DFT results

compound	symmetry	case	functional	result
(001)-oriented CdPt5As surface	P4/mmm	-	learned potential, on a structure that it relaxed and DFT didn't	H adsorption energy from a machine-learned potential (structure relaxed with the same potential) -0.50 eV; CO adsorption energy from relaxation with a machine-learned potential -1.41 eV; MLP-predicted E_ad of H minus that of CO on the MLP-relaxed structure 0.91 eV
(131)-oriented NiErSi3 surface	Cmmm	-	learned potential, on a structure that it relaxed and DFT didn't	H adsorption energy from a machine-learned potential (structure relaxed with the same potential) -0.30 eV; CH3 adsorption energy from relaxation with a machine-learned potential 0.22 eV; MLP-predicted E_ad of H minus that of CH3 on the MLP-relaxed structure -0.52 eV
(101)-oriented Sn2IrMgLa surface	P4/nmm	-	learned potential, on a structure that it relaxed and DFT didn't	H adsorption energy from a machine-learned potential (structure relaxed with the same potential) -0.36 eV; C adsorption energy from a machine-learned potential (structure relaxed with the same potential) 2.32 eV; CH3 adsorption energy from relaxation with a machine-learned potential 0.67 eV
(111)-oriented In2Ni surface	Fm-3m	-	PET-MAD, on a structure that it relaxed and DFT didn't	H adsorption energy from a machine-learned potential (structure relaxed with the same potential) -0.35 eV; CO adsorption energy from relaxation with a machine-learned potential -1.49 eV; MLP-predicted E_ad of H minus that of CO on the MLP-relaxed structure 1.14 eV
(10-10)-oriented PbPt surface	P6_3/mmc	-	PET-MAD, on a structure that it relaxed and DFT didn't	H adsorption energy from a machine-learned potential (structure relaxed with the same potential) -0.49 eV; S adsorption energy from a machine-learned potential (structure relaxed with the same potential) -0.79 eV; MLIP adsorption energy difference (H minus S) at MLIP-optimized geometries 0.31 eV
(001)-oriented RhOsMoV surface	P2/m	-	learned potential, on a structure that it relaxed and DFT didn't	H adsorption energy from a machine-learned potential (structure relaxed with the same potential) -0.82 eV; N adsorption energy from a machine-learned potential (structure relaxed with the same potential) -0.96 eV; MLIP adsorption energy difference (H minus N) at MLIP-optimized geometries 0.15 eV
(102)-oriented CuLaAs2 surface	P4/nmm	-	learned potential, on a structure that it relaxed and DFT didn't	H adsorption energy from a machine-learned potential (structure relaxed with the same potential) -0.04 eV; CH3 adsorption energy from relaxation with a machine-learned potential 0.54 eV; MLP-predicted E_ad of H minus that of CH3 on the MLP-relaxed structure -0.58 eV
(100)-oriented ReSi surface	P2_13	-	PET-MAD, on a structure that it relaxed and DFT didn't	H adsorption energy from a machine-learned potential (structure relaxed with the same potential) -0.83 eV; N adsorption energy from a machine-learned potential (structure relaxed with the same potential) -1.15 eV; MLIP adsorption energy difference (H minus N) at MLIP-optimized geometries 0.33 eV
(111)-oriented L12 SnPt3 surface	-	-	PET-MAD, on a structure that it relaxed and DFT didn't	H adsorption energy from a machine-learned potential (structure relaxed with the same potential) -0.46 eV; S adsorption energy from a machine-learned potential (structure relaxed with the same potential) -1.21 eV; MLIP adsorption energy difference (H minus S) at MLIP-optimized geometries 0.75 eV
(11-20)-oriented NiAs-type BiPt surface	-	-	learned potential, on a structure that it relaxed and DFT didn't	H adsorption energy from a machine-learned potential (structure relaxed with the same potential) -0.25 eV; O adsorption energy from a machine-learned potential (structure relaxed with the same potential) 2.07 eV; MLIP adsorption energy difference (H minus O) at MLIP-optimized geometries -2.32 eV
(0001)-oriented Cu2ZrP2 surface	P-3m1	-	learned potential, on a structure that it relaxed and DFT didn't	H adsorption energy from a machine-learned potential (structure relaxed with the same potential) 0.73 eV; OH adsorption energy from relaxation with a machine-learned potential 1.16 eV; MLP-predicted E_ad of H minus that of OH on the MLP-relaxed structure -0.44 eV
potarite (HgPd)	-	(101) facet	PET-MAD, on a structure that it relaxed and DFT didn't	H adsorption energy from a machine-learned potential (structure relaxed with the same potential) -0.23 eV; CO adsorption energy from relaxation with a machine-learned potential -1.03 eV; MLP-predicted E_ad of H minus that of CO on the MLP-relaxed structure 0.80 eV
(0001)-oriented SnNi2Er surface	P6_3/mmc	-	learned potential, on a structure that it relaxed and DFT didn't	H adsorption energy from a machine-learned potential (structure relaxed with the same potential) -0.89 eV; CH3 adsorption energy from relaxation with a machine-learned potential 0.07 eV; MLP-predicted E_ad of H minus that of CH3 on the MLP-relaxed structure -0.96 eV
(100)-oriented Ir2PrP2 surface	P4/nmm	-	learned potential, on a structure that it relaxed and DFT didn't	H adsorption energy from a machine-learned potential (structure relaxed with the same potential) -0.68 eV; CH3 adsorption energy from relaxation with a machine-learned potential 0.06 eV; MLP-predicted E_ad of H minus that of CH3 on the MLP-relaxed structure -0.74 eV
(021)-oriented WHf3C4 surface	Cmmm	-	learned potential, on a structure that it relaxed and DFT didn't	H adsorption energy from a machine-learned potential (structure relaxed with the same potential) 0.02 eV; N adsorption energy from a machine-learned potential (structure relaxed with the same potential) 0.26 eV; MLIP adsorption energy difference (H minus N) at MLIP-optimized geometries -0.24 eV
LaCoNi4	Cmmm	(110) surface	learned potential, on a structure that it relaxed and DFT didn't	H adsorption energy from a machine-learned potential (structure relaxed with the same potential) -0.86 eV; N adsorption energy from a machine-learned potential (structure relaxed with the same potential) -1.03 eV; MLIP adsorption energy difference (H minus N) at MLIP-optimized geometries 0.17 eV